Calculated properties

At the ωB97M-V//PBE0-D3(BJ) level, the gas-phase reaction Ba(OiPr)2 → Ba(OH)(OiPr) + propene (remark: not checked against measurements) shows a reaction enthalpy at 298 K of 61.1 kJ mol⁻¹, a free energy change ΔG for the reaction at 298 K, 1 bar of 8 kJ mol⁻¹, a free energy change ΔG for the reaction at 500 K, 1 bar of -31 kJ mol⁻¹ and a free energy change ΔG for the reaction at 700 K, 1 bar of -70 kJ mol⁻¹.

At the r2SCAN-D4//ωB97X-D3(BJ) level, the gas-phase reaction Rh(CH2CHCH2)(CO)2 + HI → RhI(CO)2 + CH3CHCH2 (remark: the same calculation in ωB97M-V missed its lab check on transition metals' reaction enthalpies) shows an enthalpy of reaction at 298 K of 2.2 kJ mol⁻¹.

At the ωB97M(2)//PBE0-D3(BJ) level, the gas-phase reaction As(NMe2)3 + NH3 → As(NH2)(NMe2)2 + HNMe2 (remark: not checked against measurements) shows a reaction enthalpy at 298 K of 11.4 kJ mol⁻¹.

At the PW6B95-D3(BJ)//ωB97X-D3(BJ) level, the gas-phase oxygen transfer Rh(acac) + N2O → RhO(acac) + N2 (acac: acetylacetonate) (remark: the same calculation in ωB97M-V missed its lab check on transition metals' reaction enthalpies; a ground state's spin is unsure) shows an enthalpy of reaction at 298 K of -209.0 kJ mol⁻¹.

According to r2SCAN-D4//ωB97X-D3(BJ), SiH2I2 + SiCl2 → SiH2ISiCl2I (insertion, gas phase) has an enthalpy of reaction at 298 K of -158.1 kJ mol⁻¹.

According to ωB97M(2)//PBE0-D3(BJ), the gas-phase reaction Zr(CH3O)(MeCp)2(CH3) → Zr(MeCp)2(CH3) + CH3O (remark: not checked against measurements) has a reaction enthalpy at 298 K of 430.4 kJ mol⁻¹.

According to r2SCAN-D4//ωB97X-D3(BJ), the gas-phase ligand exchange Ir(acac)(cod) + Si2H6 → IrH(cod) + CH3C(O)CHC(CH3)OSiH2SiH3 (acac: acetylacetonate, cod: 1,5-cyclooctadiene) (remark: not checked against measurements) has an enthalpy of reaction at 298 K of 170.2 kJ mol⁻¹.

According to ωB97M-V//PBE0-D3(BJ), the gas-phase reaction SiHMe3 + HF → SiMe3F + H2 has a reaction enthalpy at 298 K of -142.0 kJ mol⁻¹, a free energy change ΔG for the reaction at 298 K, 1 bar of -135 kJ mol⁻¹, a free energy change ΔG for the reaction at 500 K, 1 bar of -131 kJ mol⁻¹ and a free energy change ΔG for the reaction at 700 K, 1 bar of -128 kJ mol⁻¹.

According to ωB97M-V//PBE0-D3(BJ), the gas-phase reaction AlMe2(NEt2) → AlMe2(NHEt) + C2H4 (remark: not checked against measurements) has a reaction enthalpy at 298 K of 70.7 kJ mol⁻¹, a free energy change ΔG for the reaction at 298 K, 1 bar of 19 kJ mol⁻¹, a free energy change ΔG for the reaction at 500 K, 1 bar of -17 kJ mol⁻¹ and a free energy change ΔG for the reaction at 700 K, 1 bar of -53 kJ mol⁻¹.

At the r2SCAN-D4//PBE0-D3(BJ) level, the gas-phase reaction Rh(MeCp)(cod) + H2 → RhH(cod) + MeCpH (cod: 1,5-cyclooctadiene) (remark: not checked against measurements) shows a reaction enthalpy at 298 K of 206.9 kJ mol⁻¹.

According to r2SCAN-D4//PBE0-D3(BJ), the gas-phase reaction Y(nPr)3 → YH(nPr)2 + propene (remark: not checked against measurements) has a reaction enthalpy at 298 K of 110.1 kJ mol⁻¹.

According to PBE0-D3(BJ)//ωB97X-D3(BJ), the gas-phase reaction Si(CH3)3(N(CH3)2) + SiH(NH2)3 → SiH(CH3)3 + Si(NH2)3(N(CH3)2) (second reactant: a molecular model of a hydride on nitride; surface modeled: silicon nitride) (remark: not checked against measurements) has an enthalpy of reaction at 298 K of -15.0 kJ mol⁻¹.

At the ωB97M-V//ωB97X-D3(BJ) level, the gas-phase ligand-exchange reaction GeCl4 + SiH2Cl2 → GeHCl3 + SiHCl3 (remark: not checked against measurements) shows an enthalpy of reaction at 298 K of -35.9 kJ mol⁻¹, a ΔG of reaction at 100 °C and 1 bar of -39.2 kJ mol⁻¹, a ΔG of reaction at 200 °C and 1 bar of -40.2 kJ mol⁻¹, a ΔG of reaction at 300 °C and 1 bar of -41.2 kJ mol⁻¹ and a ΔG of reaction at 400 °C and 1 bar of -42.3 kJ mol⁻¹.

According to PBE0-D3(BJ), the gas-phase reaction cyclo[C(CH(CH3)2)CH2CH2CH(CH3)CH2CH] → cyclo[C(CH(CH3)2)CHCH2CH(CH3)CHCH] + H2 (remark: not checked against measurements) has a reaction enthalpy at 298 K of 127.6 kJ mol⁻¹ and a ΔS at 298 K and 1 bar of 125 J/(mol K).

At the PBE0-D3(BJ)//ωB97X-D3(BJ) level, the gas-phase ligand exchange AlH(CH3)2 + AlI3 → Al(CH3)2I + AlHI2 (remark: not checked against measurements) shows an enthalpy of reaction at 298 K of -21.3 kJ mol⁻¹.

According to ωB97M-V//PBE0-D3(BJ), the gas-phase reaction Ta(NtBu)(NEt2)3 + SiH4 → Ta(NtBu)H(NEt2)2 + SiH3(NEt2) (remark: not checked against measurements) has a reaction enthalpy at 298 K of 49.7 kJ mol⁻¹, a free energy change ΔG for the reaction at 298 K, 1 bar of 35 kJ mol⁻¹, a free energy change ΔG for the reaction at 500 K, 1 bar of 23 kJ mol⁻¹ and a free energy change ΔG for the reaction at 700 K, 1 bar of 11 kJ mol⁻¹.